DFT results

With TPSS, we obtain for NiBN2 (P-6m2, no. 187) a D(E) averaged from about 0.2 eV below to about 0.2 eV above EF of 0.421 states/eV per atom.